Calculated properties

In6Se5S, sheet by PBE (remark: doubtful) => hole mass (harmonic mean over directions) 6.213 m_e
ordered Ga0.5Al0.5N (space group R3m) by PBE => density 4.622 g/cm³, mean distance to the nearest neighbour 1.918 Å, lattice constant a 3.164 Å, lattice constant c 15.50 Å, mean distance from the Ga site to its 4 nearest neighbours 1.960 Å
In2TeSe, sheet by r2SCAN+SOC (remark: without LO-TO splitting) => highest zone-center phonon frequency 212 cm⁻¹
SnHfS2Se2, sheet by SevenNet-0 (machine-learned potential) => formation energy -0.93 eV per atom